Calculated properties

Crystal	Symmetry	Case	Theory	Remark	Electron effective mass [m_e]
Ti2Pd2GaSb	Ama2	at 2.5 GPa	DFT-r2SCAN	doubtful	1.11